one-shot HSE06 on r²SCAN+rVV10 orbitals and geometries gives a free-standing (110) film of 3 cation layers cut from polar orthorhombic (Pmn21) HfO2 (indexed on a 3.4 × 5.1 × 3.8 Å cell, bare) (remark: not checked against measurements) a surface energy (mean of both faces) of 1.29 J/m², an energy relative to the bulk monoclinic (P21/c) phase of 764.8 meV per cation and an energy of the crystal that it was cut from relative to the bulk monoclinic (P21/c) phase of 136.2 meV per cation.